DFT results

According to rMS-RPBEl, alpha-CdSO4 in Pmn21 has a computed Eg^dir of 3.994 eV. At the hybrid DFT (HSE06) level, K2TeSOF4 in Cm, No. 8 shows a computed Eg^dir of 3.593 eV. At the HSEsol level, ordered Sn0.5Ge0.25Si0.25 in C2, No. 5 (uniaxial [100] strain of -1.2%) shows a computed Eg^dir of 0.542 eV. According to evGW0@r²SCAN, Al2BP2As in P3m1, No. 156 has a computed Eg^dir of 2.315 eV. At the rev-vdW-DF2 level, GaAlSeS in P3m1 (-3% biaxial strain in the (0001) plane, other dimensions held) shows a computed Eg^dir of 2.175 eV. According to hybrid DFT (HSE06), HfTiRuPtSb2 in Cc, No. 9 (+2.4% strain along [010], no Poisson relaxation) has a computed Eg^dir of 1.583 eV. According to evGW0@PBEsol, TlInSeBr6 in I-4, No. 82 has a computed Eg^dir of 3.143 eV. At the DD-RSH-CAM level, HfTa2WO10 in P4mm (+5.4% shear strain between [110] and [001]) shows a computed Eg^dir of 4.567 eV.